Computed values

PdPt2Cu (R-3m); r2SCAN; unscreened Drude ħω_p: 6.87 eV; minimum unscreened ħω_p over polarizations: 4.88 eV; plasmonic FOM (−Re ε/Im ε) at 633 nm: 0.84; solar absorptivity of the opaque material: 25 %; visible light transmittance of a 10 nm film: 23 %; hyperbolic bandwidth: 0.00 eV
Sc3Zr3RuTe2 (P-62m); r2SCAN; imaginary part of the dielectric constant due to interband transitions at 3 eV: 13; imaginary part of the dielectric constant due to interband transitions at 5 eV: 7.2
AgRu3O12 (R3c); HSE06; computed VBM–CBM gap: 0.21 eV
Ca₆RhCu₂ (P2₁/c, No. 14); r2SCAN; Ca 3d contribution to N(E_F) in states per eV per Ca atom: 0.43; Rh 4d contribution to N(E_F) in states per eV per Rh atom: 0.12; Cu 3d contribution to N(E_F) in states per eV per Cu atom: 0.034
Sc₃Al₃C₂O₅ (P6₃/mmc, No. 194); r2SCAN; basal-plane hole effective mass: 0.39 m0
K3Sm(BO3)2 (Pnma); r2SCAN; mean atoms-in-molecules (AIM) charge on K: 0.85 e; mean atoms-in-molecules (AIM) charge on Sm: 2.24 e; mean atoms-in-molecules (AIM) charge on B: 2.38 e; mean atoms-in-molecules (AIM) charge on O: -1.59 e
YbAgSe2 (P212121); r2SCAN+rVV10; abs(m_spin) on Yb (SOC): 0.49 Bohr magnetons
LaY₃ (Cmcm, No. 63); r2SCAN; shear elastic modulus: 22.6 GPa; Young's modulus E: 55.6 GPa; Poisson's coefficient ν: 0.23; mass density: 4.82 g/cm³; bulk modulus B: 34.7 GPa; A_U: 0.13
CrMn6GaN2 (P4/mmm); r2SCAN; magnetic moment at the Cr site: -3.75 Bohr magnetons; magnetic moment at the Ga site: -0.10 Bohr magnetons; magnetic moment at the N site: -0.05 Bohr magnetons
Cd₂RhF₈ (C2/m, No. 12); HSE06; computed smallest direct gap: 2.32 eV
LiHgSCl (R3m, No. 160); r2SCAN+rVV10; basal-plane hole effective mass: 0.37 m0; hole effective mass along c: 29 m0
C12H14CdCl2N2 (P21/c); r2SCAN+rVV10; computed VBM–CBM gap: 3.74 eV
GaAlCrF₆ (C2, No. 5); r2SCAN+U; mean atomic volume: 15.0 A^3/atom
Ta₄Ir₅Zn (P4/mmm, No. 123), Mössbauer hyperfine parameters of 193Ir; r2SCAN; site-averaged isomer shift δ_IS (rel. to Ir metal): 0.66 mm/s
La₅Sn₃P (P6₃/mcm, No. 193); HSE06; computed VBM–CBM gap: 0.00 eV
YSc2Al (P4/mmm); r2SCAN; CIELAB lightness L*: 79; CIELAB a*: 2; CIE b*: 11; chroma (C*_ab): 11
Pd₂AuZn₅ (I4/mmm, No. 139); r2SCAN; CIELAB lightness L*: 87; CIELAB a*: 7; CIE b*: 18; chroma (C*_ab): 19
WNi₆Al (P4/mmm, No. 123); r2SCAN; imaginary part of the dielectric constant due to interband transitions at 0.5 eV: 34; imaginary part of the dielectric constant due to interband transitions at 0.75 eV: 49; imaginary part of the dielectric constant due to interband transitions at 1 eV: 51; imaginary part of the dielectric constant due to interband transitions at 1.25 eV: 44; imaginary part of the dielectric constant due to interband transitions at 1.5 eV: 50; imaginary part of the dielectric constant due to interband transitions at 2 eV: 34
Mg₈Pd₂Ga (Cm, No. 8); r2SCAN; absorption cross section per particle volume (C_abs/V) for a small sphere immersed in water, 400 to 700 nm: 13 μm²/μm³; absorption cross section per particle volume (C_abs/V) for a small sphere immersed in water, 700 to 1350 nm: 3.4 μm²/μm³
Cs₃PbMn₂Br₉ (P3̄m1, No. 164); r2SCAN+U+rVV10; m_e* in the ab plane: 0.35 m0; electron effective mass along c: 0.55 m0
Ba₅InI₄ (I4/m, No. 87); r2SCAN+rVV10; 5p orbital population per Ba atom (occupied states): 6.0; band center ε_5p − E_F of occupied Ba states: -14.88 eV; 5s orbital population per In atom (occupied states): 1.6; band center ε_5s − E_F of occupied In states: -4.60 eV; 5p orbital population per In atom (occupied states): 3.9; band center ε_5p − E_F of occupied In states: -0.56 eV
CsRb2MoF6 (P21/c); r2SCAN+U; electron effective mass: 0.52 m0
Sc₄Ge₂N (I4/mmm, No. 139); r2SCAN; reflectivity at 450 nm: 39 %; reflectivity at 550 nm: 46 %; reflectivity at 633 nm: 47 %; reflectivity at 650 nm: 46 %
RaCu₃O₄ (Cmmm, No. 65); r2SCAN; mean atomic volume: 15.8 A^3/atom